Computed values

HfTa3Si4 (Pmm2, No. 25); DFT (PBEsol); formation energy -0.36 eV/atom
NbTaC2 (R3m, No. 160); DFT (PBE); formation energy -0.09 eV/atom
NiAs-type CrTe (P63/mmc); DFT (PBE) (remark: not the ground state); formation energy 0.02 eV/atom
In2CeAs2 (P-3m1, No. 164); DFT (PBE); formation energy -0.38 eV/atom
V2Ag4GaSi (R-3m, No. 166); SevenNet-l3i5 (machine-learned potential); formation energy 0.25 eV/atom
TaPtS4 (P2/m, No. 10); SevenNet-l3i5 (machine-learned potential) (remark: doubtful: it includes the strain energy of another functional's geometry); formation energy -0.67 eV/atom
TiPtSi (Pnma, No. 62); MACE-MPA-0 (machine-learned potential); formation energy -1.02 eV/atom
HfTe2 (hafnium ditelluride) (P-3m1, No. 164); vdW-DF; formation energy -0.88 eV/atom
Ba2LaNbO6 (Fm-3m, No. 225); DFT (PBE); formation energy -2.98 eV/atom
CoNiC2O6 (R-3, No. 148); DFT (PBE); formation energy -1.14 eV/atom
Li2RhScO4 (P-3m1); SCAN (remark: doubtful: the cell isn't fully relaxed); formation energy -2.25 eV/atom
wurtzite BP (P63mc); rSCAN (remark: doubtful: it includes the strain energy of another functional's geometry); formation energy -0.47 eV/atom [measured: BP (cubic, F-43m): formation enthalpy -27.6 kcal/mol (298 K)]
MnFe3 (Cmmm); DFT (r2SCAN) (remark: doubtful); formation energy 0.68 eV/atom
In4PSb3 (Pmm2); PET-OMAD-S (machine-learned potential); formation energy -0.08 eV/atom
WNbS4 (P-3m1, No. 164); PBE+D3(BJ); formation energy -1.05 eV/atom
GeYGa3Te7 (P3m1, No. 156); r2SCAN+rVV10; formation energy -0.45 eV/atom
K2SbNbO6 (Pm); DFT (PBEsol) (remark: doubtful: it relaxed to a cell whose proportions differ from the given one's by over 8%); formation energy -2.15 eV/atom
Y2ScAlO6 (Fm-3m, No. 225); DFT (PBEsol) (remark: doubtful: it includes the strain energy of another functional's geometry); formation energy -3.27 eV/atom
InGaSe2 (P-3m1, No. 164); PBE+D3(BJ); formation energy -0.49 eV/atom
SrZnTaO4 (I4mm, No. 107); DFT (r2SCAN); formation energy -2.49 eV/atom
BaCaO2 (P4/mmm); DFT (PBE); formation energy -2.53 eV/atom
Fe5Ga3Al2 (C2/m, No. 12); DFT (r2SCAN) (remark: doubtful: it includes the strain energy of another functional's geometry); formation energy -0.10 eV/atom
InGaAl2Se6 (R3, No. 146); MACE-MPA-0 (machine-learned potential); formation energy -0.57 eV/atom
Ta2NbWO8 (P2/m, No. 10); DFT (r2SCAN) (remark: doubtful: it includes the strain energy of another functional's geometry); formation energy -2.60 eV/atom